DFT results

Crystal; Space group; Case; Theory; Remark; Result
W2Ta3N5; P-6m2; -; DFT-HSE06; -; theoretical band gap E_g 0.00 eV
CuGeAsSe; R3m; -; DFT-PBEsol; -; "mean density of states in a window of roughly ±0.2 eV centred on E_F 0.165 states/eV per atom; average Fermi velocity 4.400 10⁵ m/s; Voigt–Reuss–Hill shear modulus 28.12 GPa; VRH Young's modulus 74.66 GPa; second-order elastic constant C11 109.5 GPa; second-order elastic constant C12 61.47 GPa"
RbCsS; F-43m; -; PET-MAD-S 1.6 (machine-learned potential); -; "min. optical phonon freq. at Γ (imag. as negative) 69.05 cm⁻¹; κ_l,avg (300 K) 1.407 W/m·K; average κ_L at room temperature (isotopically pure) 1.408 W/m·K"
CdHgZn2S4; R3m; -4.5% uniaxial strain along [11-20]; DFT (LDA); -; theoretical band gap E_g 0.35 eV
AgCu7P4; P-43m; -; PET-MAD-S 1.6 (machine-learned potential); -; bulk modulus K 117 GPa
BaN2; I4/mmm; -; MS-B86bl; -; "mean density of states in a window of roughly ±0.2 eV centred on E_F 0.584 states/eV per atom; average Fermi velocity 5.204 10⁵ m/s"
GaBP2; P-4m2; at 4 GPa; DFT (LDA); doubtful: the gap is so narrow that the bands may be crossed or inverted; theoretical minimum direct energy gap 0.488 eV
Sn4S3O3; Cm; -; HLE17; doubtful; hole conductivity effective mass (directional harmonic mean) 1.274 m_0